| formula | symmetry | case | method | electronic density of states D(EF) per atom of the conducting material [states/(eV atom)] |
|---|---|---|---|---|
| scandium trialuminide | #221 | freestanding 1.3-nm-thick (110)-oriented thin film, 9 atomic layers, both faces Al-terminated, with 4.2 N atoms/nm² adsorbed in an ordered layer on the top face | RPBE on rescaled r2SCAN geometries | 0.408 |
| copper | #225 | freestanding 1.07-nm-thick (100)-oriented thin film, 6 atomic layers, with 7.8 Cl atoms/nm² adsorbed in an ordered layer on the top face | DFT-r2SCAN | 0.227 |